tetragonal KBiTi2O6 (space group P4mm, No. 99) was studied in r2SCAN meta-GGA, where its magnetic moment per atom equals 0.0 μ_B/atom.

Within r2SCAN meta-GGA, Ba2Sr2Tl (space group I4/mmm) is found to have a magnetic moment per atom of 0.0 μ_B/atom.

B2 Rh2 Ta1 (space group P3_1, No. 144) was studied in r2SCAN meta-GGA, where its magnetic moment per atom equals 0.0 μ_B/atom.

Al1 Au2 Mg2 (space group I4mm, No. 107) was studied in r2SCAN meta-GGA, where its magnetic moment per atom equals 0.0 μ_B/atom.

Within r2SCAN meta-GGA, CaYNiH5 (space group P21/m) is found to have a magnetic moment per atom of 0.0 μ_B/atom.

Within r2SCAN meta-GGA, cubic LuCu5 is found to have a magnetic moment per atom of 0.0 μ_B/atom.

Within optB86b-vdW, Ag1 Br1 F1 (space group P4/mmm, No. 123) is found to have a magnetic moment per atom of 0.0 μ_B/atom.

SrBr2·H2O (space group Pnma) was studied in r2SCAN+rVV10, where its magnetic moment per atom equals 0.0 μ_B/atom.

N3 Nb1 O2 Zr2 (space group Cmcm, No. 63) was studied in r2SCAN meta-GGA, where its magnetic moment per atom equals 0.0 μ_B/atom.

Nb4Tc3Pd (space group Im-3m) was studied in r2SCAN+rVV10, where its magnetic moment per atom equals 0.0 μ_B/atom.

Within r2SCAN meta-GGA, Gd2 H4 Ir1 Pt1 (space group Amm2, No. 38) (remark: the magnetic order is undecided) is found to have a magnetic moment per atom of 1.8 μ_B/atom.

C1 N1 Ti2 (space group P4/mmm, No. 123) was studied in r2SCAN meta-GGA, where its magnetic moment per atom equals 0.0 μ_B/atom.